NbTiV2Si4 in Pmmm by PET-MAD-S 1.6 (machine-learned potential) → formation energy -0.3 eV/atom
tetragonal spinel ZnV2O4, uniaxially strained by -1.2% along [110] by PBE → calculated band gap 0.0 eV